| Crystal | Symmetry | System | Theory | Remark | Result |
|---|---|---|---|---|---|
| orthorhombic PtSi (platinum monosilicide) | Pnma | structure type MnP, lattice parameters b < a < c, [010] tensile test under uniaxial stress conditions | DFT-r2SCAN | in r2SCAN the structure is unstable, or nearly so, even before it's strained | volume change (at 15% tensile strain) 4.5 %; volume change (at 16.2% tensile strain) 4.5 %; volume change (at 17.5% tensile strain) 4.2 % |
| initially clean Ge(100)-p(2×2) (asymmetric dimers) with 6.3 Cl/nm² added | - | recoil ejection of GeCl from the surface, T = 0 K, supercell area 1.28 nm², outward normal recoil of the whole GeCl species, with its Ge atom 2.03 Å deeper than the topmost atom and 3 Ge–Ge bonds to the surface | DFT-r2SCAN | Bader's method divides the host's own bonds unreliably | Bader charge of the kicked Ge (before the kick) 0.48 e; mean Bader charge of the Ge bonded to it (before the kick) 0.15 e |
| CH3 adsorbed on Al-terminated Al3Ti(110) precovered with 17.9 Ti per nm² | - | 1.4 nm² cell | rev-vdW-DF2 | the program warned about an electronic state | shortest bond from adsorbate C to surface Ti 2.33 Å; longest C-H bond length within the adsorbate 1.12 Å |
| alpha-quartz SiO2 | P3221 | interstitial B, net spin 1 μB at charge 0 and 0 μB at charge -1, in a metastable form at charge -1 | DD-r²SCAN | one charge is never the lowest (negative U); a lower electronic state was found; one vibration describes it poorly; such barriers missed their lab check, and real ones can be far lower | classical capture barrier from the configuration-coordinate curves (electron capture at charge 0) 0.08 eV; Marcus capture barrier (electron capture at charge 0) 0.00 eV |
| a-InZnO (In:Zn = 1:5) | - | O atom (bonded to 2 In and 2 Zn; 2.91 Å from the defect) at interstitial H (charge +1; as a hydroxyl; nearest metals Zn at 2.2 Å, Zn at 2.4 Å, Zn at 2.6 Å, Zn at 2.7 Å and In at 2.8 Å) | LAK on r²SCAN geometries | such values missed their lab check; a learned potential made the glass; the sign means little, as η is near 1 | quadrupole coupling C_Q of ¹⁷O -1.56 MHz |
| amorphous mixed oxide of indium, gallium and zinc in the atomic proportions 2:1:2 | - | In atom (bonded to 5 O at 2.10 to 2.18 Å), quenched structure 7, no defects | HSE06 on r²SCAN geometries | such values missed their lab check, which had only other elements; a learned potential made the glass | quadrupole coupling C_Q of ¹¹⁵In 167 MHz |
| entrance-channel complex of the gas-phase Ga(CH3)3 + PH3 → Ga(CH3)2(PH2) + CH4 protolysis | - | singlet spin state | ωB97X-D3(BJ) | - | Ga-C distance (bond that the reaction breaks) 1.99 Å; Ga-C Mayer bond order (bond that the reaction breaks) 1.02; H-P distance (bond that the reaction breaks) 1.41 Å; H-P Mayer bond order (bond that the reaction breaks) 0.97; Ga-P distance (bond that the reaction forms) 2.59 Å; Ga-P Mayer bond order (bond that the reaction forms) 0.33 |
| Si0.5Ge0.5(100), with OH on each dimer's Si and H on its Ge, on alternate sides of the row | - | band of the Si-O stretch of O bonded to Hf and Si (mixed with the symmetric N-C stretch of CH3 bonded to N; Hf-O stretch of O bonded to Hf and Si; one mode per cell) at the reacting site after the step O-H* + Hf(NMe2)4 → O-Hf(NMe2)3* + HNMe2, 1.2 nm² cell | r²SCAN+rVV10 | one random arrangement of the alloy; the product may have lower forms | harmonic wavenumber 1015 cm-1; harmonic wavenumber with D in place of H 1000 cm-1 |
| wurtzite gallium(III) nitride | - | complex of oxygen on the nitrogen site and a gallium monovacancy, spin magnetic moments of 1 and 0 μB in charge states -1 and -2, respectively | HISS | from an extrapolated curve; such barriers missed their lab check, and real ones can be far lower | classical capture barrier from the configuration-coordinate curves (hole capture at charge -2) 1.00 eV |
| wurtzite aluminium nitride | P63mc | sodium on the aluminum site, charge +2, spin 1, about C3v symmetry, nucleus: Al with 4 N at 1.86 to 1.89 Å, 1.89 Å from the atom with the most spin, mean of 6 alike | r²SCAN on HSE06 geometries | the ground state is unsure; may be spin-contaminated | quadrupole coupling eQVzz/h of ²⁷Al 4.22 MHz; net spin on the atom (in its Voronoi cell) -0.004 electrons |
| Ru (ruthenium metal) | P63/mmc | ordered substitutional alloy with Ga occupying 1/16 of the Ru sites, charge-neutral Ru15Ga cell with P-6m2 symmetry, under [0001] uniaxial tensile stress, remaining stresses zero | DFT-r2SCAN | run without spin, though a magnetic state lies lower at the highest stress | volume change (at 1% tensile strain) 0.5 %; volume change (at 2.5% tensile strain) 1.3 %; volume change (at 5% tensile strain) 2.7 %; volume change (at 7.5% tensile strain) 4.2 %; volume change (at 10% tensile strain) 5.7 %; volume change (at 12.5% tensile strain) 7.0 % |
| a-InZnO (In:Zn = 5:1) | - | In atom (bonded to 5 O at 2.09 to 2.16 Å) (the lower in coupling of 2 such), quenched structure 4, no defects | HSE06 on r²SCAN geometries | such values missed their lab check, which had only other elements; a learned potential made the glass | quadrupole coupling C_Q of ¹¹⁵In -198 MHz |